DFT results

We ran HSE06 on a (110) slab of GdMg3 (space group Fm-3m) (7.7 Å thick film) (remark: not the ground state) and found that its spin polarisation in the vicinity of the Fermi level is 9.44 % and its maximum site-projected spin moment is 7.484 μ_B.

When an iron atom occupying a manganese lattice site in TiMnNa2S4 (space group P2/m) (1 in every 4 substituted) is calculated with r²SCAN (remark: doubtful), the spin polarisation in the vicinity of the Fermi level is 36.96 % and the total spin magnetic moment of the cell is 0.767 μ_B.